Computed values

At the r2SCAN+rVV10 level, the reaction SiH2Cl2(g) → SiHCl2* + H* (dissociative adsorption) at two neighbouring atoms of a step's edge (bare Si and bare Si) on otherwise H-terminated Si(001)-(2×1) with nonrebonded SB steps (surface supercell of 4.73 nm²) shows a ZPE contribution to the surface reaction barrier E_a, referenced to the adsorbed reactant of -0.06 eV, a change in the transition-state energy on including ZPE, versus separated reactants of -0.04 eV, a zero-point energy correction to the adsorption energy before reaction of 0.01 eV and a ZPE correction to the reaction energy, separated reactants → product of 0.03 eV.
According to r2SCAN+rVV10, the etch step (*O)SiF3 + H2O(g) → *OH + SiF3(OH)(g) (H2O breaking the last Si-O back bond; once the site has reacted with 1 HF) on SiO2 (amorphous, F coverage 4.1 nm⁻²) (Si site with initial Si-F bond lengths of 1.56, 1.57 and 1.57 Å and Si-O of 1.61 Å, cleavage of the 1.61 Å bond, 1.45 nm² surface cell) (remark: one patch of a glass that a learned potential made; one site of one small amorphous model; the surface is metastable, as it has a lower form) has a zero-point contribution to the activation barrier measured from the adsorbed reactant of -0.08 eV, a transition-state ZPVE relative to that of the separated reactants of 0.01 eV, a ZPE correction to the reactant adsorption energy of 0.09 eV and a ZPE correction to the reaction energy (separated reactants → separated products) of 0.02 eV.